First-principles data

orthorhombic Mo2WNb (No. 65), (010) face, slab thickness = 4.5 Å by DFT-PBEsol -> surface energy σ 3.01 J m-2
rhombohedral NiRu (No. 166), (11-20) face, slab thickness = 7.9 Å by DFT-PBE -> surface energy σ 2.50 J m-2
orthorhombic TaTi (No. 65), (100) face, slab thickness = 8.1 Å by PET-MAD-S 1.6 (machine-learned potential) -> surface energy σ 2.27 J m-2
CoCuSi2 (Pmn21), (010) surface, 15.5 Å film by MACE-MPA-0 (machine-learned potential) -> surface energy σ 1.67 J m-2
L10 FePt (P4/mmm), (101) surface, 6.5 Å film by MACE-MPA-0 (machine-learned potential) -> surface energy σ 1.70 J m-2
alpha-quartz SiO2 (P3121), (0001) surface, 12.7 Å film by RPBE+D3 (remark: doubtful: it includes the strain energy of another functional's geometry) -> surface energy σ 2.24 J m-2 [expt.: SiO2 (quartz, P3121): mean surface energy 0.78 J/m² (powder)]
hexagonal close-packed Y, (10-11) face, slab thickness = 5.4 Å by DFT-PBE (remark: doubtful: it includes the strain energy of another functional's geometry) -> surface energy σ 0.96 J m-2
α-PbO2-type SnO2 (Pbcn), (001) surface, 5.2 Å film by rigid-ion Morse (force field) -> surface energy σ 1.89 J m-2
orthorhombic AlGaInSb3 (No. 44), (010) face, slab thickness = 8.9 Å by MACE-MPA-0 (machine-learned potential) -> surface energy σ 0.43 J m-2
LiF, (001) face, slab thickness = 9.8 Å by SevenNet-0+D3(BJ) (machine-learned potential) -> surface energy σ 0.59 J m-2 [expt.: LiF (Fm-3m): surface energy 0.34 J/m² (experimental)]
4H-Cu (P63/mmc), (0001) surface, 14.7 Å film by PBE+D4 (remark: doubtful: it includes the strain energy of another functional's geometry) -> surface energy σ 1.94 J m-2 [expt.: Cu (Fm-3m): mean surface energy 1.72 J/m² (at melting point)]
hexagonal MoN (No. 194), (10-10) face, slab thickness = 7.4 Å by r²SCAN+D3(BJ)-ATM -> surface energy σ 2.56 J m-2
TiSnO4 (I-4m2), (100) surface, 5.8 Å film by rigid-ion Morse (force field) -> surface energy σ 1.58 J m-2
TiMoSi4 (F222), (110) surface, 8.0 Å film by MACE-MPA-0 (machine-learned potential) -> surface energy σ 2.38 J m-2
trigonal GaIn2As2Sb (No. 156), (11-20) face, slab thickness = 8.8 Å by MACE-MPA-0 (machine-learned potential) -> surface energy σ 0.36 J m-2
wurtzite CdTe, (11-20) face, slab thickness = 7.0 Å by PET-OMat-S (machine-learned potential) -> surface energy σ 0.18 J m-2